Calculated properties

With r²SCAN, we obtain for a chemically disordered alloy of Zr5Ge2.25Ga0.75 in P63/mcm a ΔEf of -0.81 eV/atom.
Calculations on the (001) face of Zr3Rh7Si4 in C2/m (terminated by half a plane of Zr, with Rh beneath) with r²SCAN yield a vertical relaxation of surface zirconium (negative towards the centre of the slab) of -0.36 angstrom.
With r²SCAN, we obtain for As migration by the interstitial mechanism in GaP (zinc-blende, charge -1) an energy barrier for migration in three dimensions of 1.06 eV.
Calculations on the (10-10) surface of HfZrSbP in P63mc (ending in Sb (out of HfZrSb) over HfZr (out of HfZrSb) and 2 P) with r²SCAN yield a directionally averaged tensile surface stress of 0.4 N/m.
With r2SCAN with HSE06 band edges, we obtain for an O monovacancy in CaV2O6 in C2/m (4i site at (0.09, 0, 0.73)) (remark: further charges may be stable) a trap level Et − Ev (2+/+) of 2.25 eV, a trap depth Ec − Et (2+/+) of 2.25 eV, a trap level Et − Ev (+/0) of 3.93 eV and a trap depth Ec − Et (+/0) of 0.58 eV.
Calculations on the (21-30) surface of 6H-ZnSe in P63mc (ending in ZnSe over ZnSe, from the bulk band edges) with HSE yield an ionization energy of 6.39 eV. In experiments on ZnSe (F-43m), the ionisation energy is 6.7 eV (approximate value).
Calculations on Bi3In3S8 in R-3m with r2SCAN+rVV10 yield an In–S nearest-neighbor distance of 2.57 angstrom and a Bi–S nearest-neighbor distance of 2.83 angstrom.
Calculations on the (101) face of chalcopyrite BeSnAs2 (terminated by half a plane of As, with Sn beneath) with r²SCAN yield a surface energy σ of 1.03 J/m2.
Calculations on a Ca monovacancy in titanite-type CaAlSiO4F with r2SCAN with HSE06 band edges yield an unpaired electron count at charge -1 of 1 and an unpaired electron count at charge -2 of 0.00.
Calculations on a Pr monovacancy in NaPr(SeO4)2 in P-1 with r2SCAN with HSE06 band edges (remark: 4f levels left out) yield a trap level Et − Ev (2-/3-) of 2.89 eV and a trap depth Ec − Et (2-/3-) of 2.89 eV.
Calculations on the (010) face of Cu3PSe3S in Cm (CuPSeS-terminated, with CuSe beneath, from the bulk band edges) with r²SCAN yield an electron affinity (EA) of 5.22 eV.
Calculations on a Mg monovacancy in ordered Mg0.5Zn0.5O in P3m1 (at the chemical potential limit most favorable to the defect) with r2SCAN with HSE06 band edges yield a defect formation energy ΔHD,q (q = +2, EF = EV) of 3.72 eV, a defect formation energy ΔHD,q (q = -1, EF = EV) of 5.22 eV and a defect formation energy ΔHD,q (q = -2, EF = EV) of 7.42 eV.
With r2SCAN+rVV10, we obtain for BaAl in P63/mmc a smallest aluminum–aluminum separation d_min of 2.64 angstrom and a Ba–Al nearest-neighbor distance of 3.59 angstrom.
Calculations on a Si-on-In antisite defect in thortveitite-type In2Si2O7 with DD-RSH-CAM (remark: further charges may be stable) yield a trap level Et − Ev (+/0) of 6.04 eV, a trap depth Ec − Et (+/0) of 0.48 eV, a trap level Et − Ev (0/-) of 6.12 eV and a trap depth Ec − Et (0/-) of 0.40 eV.
With r2SCAN with HSE06 band edges, we obtain for Zn at an interstitial site in α-quartz SiO2 in P3221 (remark: further charges may be stable) a trap level Et − Ev (2+/+) of 4.55 eV, a trap depth Ec − Et (2+/+) of 3.23 eV, a trap level Et − Ev (+/0) of 4.81 eV and a trap depth Ec − Et (+/0) of 2.97 eV.
With r2SCAN+rVV10, we obtain for the (10-10) surface of LiClO4·3H2O in P63mc (ending in half a plane of Li over 2 H, from the bulk band edges) an ionization energy of 7.88 eV.
With r2SCAN+rVV10 with HSE06 band edges, we obtain for P on S's site in I-Cu2WS4 in I-42m an unpaired electron count at charge +1 of 0.00, an unpaired electron count at charge 0 of 1 and an unpaired electron count at charge -1 of 0.00.
With r2SCAN+rVV10 with HSE06 band edges, we obtain for Si substituting for As in K2GeAs2 in Ibam (remark: further charges may be stable) an unpaired electron count at charge 0 of 1 and an unpaired electron count at charge -1 of 0.00.
Calculations on the (02-27) face of Ba3Sc4O9 in R-3 (terminated by Ba (out of Ba3Sc4O7), with O, Ba2Sc4O7 (out of Ba3Sc4O7) and O beneath, from the bulk band edges) with r²SCAN yield an ionization energy of 3.77 eV.
With r2SCAN+rVV10, we obtain for the (100) face of ordered Hg0.75Zn0.25S in P-43m (terminated by half a plane of Hg, with 2 S beneath, from the bulk band edges) an electron affinity (EA) of 5.24 eV.
Calculations on the (110) surface of Cu2MgSiTe3S in Cm (ending in half a plane of Mg over Te) with r2SCAN+rVV10 yield a surface energy averaged over both terminations of 0.52 J/m2 and an average isotropic surface stress (positive = tensile) of 0.4 N/m.
Calculations on a random alloy of Ti0.641Zr0.359S2 in P-3m1 with HSE yield a computed energy band gap of 1.06 eV.
Calculations on Ti3VTe8 in R-3m with r2SCAN+rVV10 yield an E_exfol of 20.0 meV Å⁻², an energy per atom required to isolate a layer from the bulk of 81 meV atom⁻¹, an exfoliation energy from a more stable stacking of 22.6 meV Å⁻², a N(EF) of the monolayer of 0.55 per eV per atom and a Φ_monolayer of 5.11 eV.
With HSE, we obtain for Sc on Si's site next to interstitial O in 4H-SiC in P63mc (remark: another spin is within 0.1 eV) a defect magnetic moment μ in the q = +1 state of 2 Bohr magnetons.